First-principles data

orthorhombic ordered YIn0.5Al0.5 in #38, fixed Y2InSn cell
functional: DFT-r2SCAN
theoretical band gap: 0.00 eV

InGaCdO4 in Imma
functional: HSE03
theoretical band gap: 2.49 eV

Co2InGe2 in P-3m1
functional: TM
theoretical band gap: 0.00 eV

monoclinic ordered Al0.4In0.2Ga0.4As in #8, (010)-plane biaxial strain: -1.2%
functional: DFT-HSE06
theoretical band gap: 1.65 eV